[PBE+D3(BJ)] monoclinic ordered Sb₂Se₁.₅S₀.₅Te [Pm, no. 6]: average bond length from Se to its 3 closest atoms = 2.861 angstrom, average bond length from S to its 3 closest atoms = 2.886 angstrom